First-principles data

- monolayer WSe2 capped with amorphous HfO2, Se vacancy with added 2 H (charge -1; spin moment 1 μB; 2.0 Å into the monolayer WSe2 from the interface; nearest its centre are H at 0.9 Å, H at 0.9 Å and W at 2.3 Å) in a stack: PBEsol on HSE06+D3(BJ) geometries (remark: atoms' shifts narrowly missed their lab check; one small model of the interface) initial-state W 4f binding-energy shift caused by the defect (mean over 2 atoms 2.3 Å from the defect's centre) -0.56 eV, initial-state W 4f binding-energy shift caused by the defect (one atom 2.4 Å from the defect's centre) -0.80 eV, initial-state Se 3d binding-energy shift caused by the defect (one atom 3.0 Å from the defect's centre) -0.36 eV, initial-state Se 3d binding-energy shift caused by the defect (mean over 2 atoms 3.2 Å from the defect's centre) -0.35 eV, initial-state Se 3d binding-energy shift caused by the defect (mean over 2 atoms 3.3 Å from the defect's centre) -0.30 eV, initial-state Se 3d binding-energy shift caused by the defect (mean over 2 atoms 3.4 Å from the defect's centre) -0.32 eV